DFT results

| compound | space group | system | method | remark | total-energy difference E − E(ordered P4/mmm) [meV/atom] |
|---|---|---|---|---|---|
| CsSnI2Br perovskite | #123 | chemically ordered, Pmmm | DFT (PBEsol) | - | 0.003 |
| CaMgO2 | Fd-3m | - | r2SCAN+D4 | doubtful: it includes the strain energy of another functional's geometry | -86.43 |